{"formula": "In2Ga2AlSb5", "sg": "I-4m2", "case": "(100) surface, 6.7 Å thick film", "xc": "r2SCAN", "γ_surf [J/m²]": 0.54}
{"formula": "Hf4NbC4N", "sg": "R-3m", "case": "tantalum dopant on a hafnium site (next to 6 C), 1-in-16 replacement", "xc": "r2SCAN+SOC", "N(E) within ~0.4 eV of EF [states/eV per atom]": 0.226}
{"formula": "Cs2GeAs2", "sg": "Ibam", "xc": "HSE06", "calculated largest Eg near the Fermi energy [eV]": 1.630, "calculated gap between the highest occupied and lowest unoccupied levels [eV]": 1.630}
{"formula": "Mg3RhAg", "sg": "C2/c", "case": "cadmium dopant on a magnesium site (next to 2 Ag, 9 Mg and 3 Rh), 1-in-18 replacement", "xc": "r2SCAN", "N(E) within ~0.4 eV of EF [states/eV per atom]": 0.368}
{"formula": "LiZrNiIn", "sg": "F-43m", "case": "neutral Ni-on-In antisite, 32-atom cell", "xc": "r2SCAN", "average outward displacement of the defect's nearest neighbors [Å]": -0.063, "largest displacement of a host atom [Å]": 0.075}
{"formula": "KCu3Se2", "sg": "C2/m", "case": "neutral potassium interstitial, supercell of 36 atoms", "xc": "LDA", "calculated gap between the highest occupied and lowest unoccupied levels [eV]": 0.000}
{"formula": "PdCu2Zn3", "sg": "P4/mmm", "xc": "LDA", "N(E) within ~0.4 eV of EF [states/eV per atom]": 0.278}
{"formula": "Ba2AuAg3Sn4", "sg": "P-4m2", "case": "neutral silver vacancy (5-fold site), relative to the pure elements, supercell of 30 atoms", "xc": "PET-OMAD-S (machine-learned potential)", "formation energy [eV]": 0.67}
{"formula": "TaIrSi", "sg": "Pnma", "case": "scandium dopant on a tantalum site, 1-in-8 replacement", "xc": "HSE06", "N(E) within ~0.4 eV of EF [states/eV per atom]": 0.243}
{"formula": "FePt3", "sg": "P6_3/mmc", "xc": "HSE06", "calculated electronic band gap [eV]": 0.00}
{"formula": "SrCuGe", "sg": "I4_1md", "case": "(110) surface, 7.6 Å thick film", "xc": "HSE06", "calculated electronic band gap [eV]": 0.00}
{"formula": "alpha-tantalum hemicarbide", "case": "ruthenium dopant on a tantalum site, 1-in-18 replacement", "xc": "r2SCAN", "N(E) within ~0.4 eV of EF [states/eV per atom]": 0.317}
{"formula": "Y6NiSi2", "sg": "P-62m", "xc": "r2SCAN", "N(E) within ~0.4 eV of EF [states/eV per atom]": 1.166, "Voigt–Reuss–Hill shear modulus [GPa]": 25.70, "VRH Young's modulus [GPa]": 68.07, "elastic stiffness constant C11 [GPa]": 93.64, "elastic stiffness constant C12 [GPa]": 63.18, "elastic stiffness constant C13 [GPa]": 46.28}
{"formula": "CoPd2", "sg": "Immm", "case": "(010) surface, 9.2 Å thick film", "xc": "r2SCAN", "γ_surf [J/m²]": 1.87}
{"formula": "Sb3As5Se12", "sg": "Pm", "xc": "r2SCAN+D3(BJ)", "remark": "doubtful", "directionally averaged hole effective mass (harmonic mean) [m₀]": 0.703}
{"formula": "Pt2Te3", "sg": "R-3c", "case": "neutral tellurium interstitial, 30-atom cell, Te-rich growth conditions", "xc": "r2SCAN+D3(BJ)+SOC", "remark": "doubtful: it includes the strain energy of another functional's geometry", "formation energy [eV]": 2.20}
{"formula": "plutonium monobismuthide (PuBi)", "sg": "Fm-3m", "case": "(110) surface, 8.9 Å thick film", "xc": "PBEsol+SOC", "remark": "not the ground state", "N(E) within ~0.2 eV of EF [states/eV per atom]": 3.909, "highest spin magnetic moment among all atomic sites [Bohr magnetons]": 4.982, "largest magnitude of the atomic orbital moment μL [Bohr magnetons]": 2.973}
{"formula": "Mg3RhAl3Si2", "sg": "P-62m", "xc": "LDA", "remark": "doubtful: it includes the strain energy of another functional's geometry", "enthalpy of formation [eV atom⁻¹]": -0.36}
{"formula": "Sr2ZrTiO6", "sg": "I4/m", "case": "neutral oxygen vacancy (4-fold site), supercell of 30 atoms", "xc": "r2SCAN", "remark": "doubtful: the moment doesn't fit the electron count, so bands are partly filled on this k-mesh", "total magnetization of the cell [Bohr magnetons]": 1.007, "highest spin magnetic moment among all atomic sites [Bohr magnetons]": 0.138}
{"formula": "Cu10In5B5Se19Br", "sg": "P1", "xc": "LDA", "remark": "doubtful", "highest spin magnetic moment among all atomic sites [Bohr magnetons]": 0.100}
{"formula": "Cd4Hg3S6Se", "sg": "P1", "case": "tellurium dopant on a sulfur site (site 6 of 6), 1-in-12 replacement", "xc": "HSE06", "calculated largest Eg near the Fermi energy [eV]": 1.051, "calculated gap between the highest occupied and lowest unoccupied levels [eV]": 1.051}
{"formula": "Al2In2PAsSb2", "sg": "Amm2", "xc": "PBEsol", "longitudinal sound velocity vl (polycrystalline) [km s⁻¹]": 4.479, "transverse wave speed cT in a polycrystalline solid [km s⁻¹]": 2.450, "θD from elastic constants [K]": 268.7}
{"formula": "Ba4N2FBr", "sg": "R-3m", "case": "C substituting for N, 1 in 8", "xc": "r2SCAN", "calculated largest Eg near the Fermi energy [eV]": 0.578, "calculated gap between the highest occupied and lowest unoccupied levels [eV]": 0.578}
{"formula": "Pt2Cu3", "sg": "P4/mmm", "xc": "PBEsol", "elastic stiffness constant C33 [GPa]": 219.4, "elastic stiffness constant C44 [GPa]": 113.1, "ν (Hill average)": 0.357}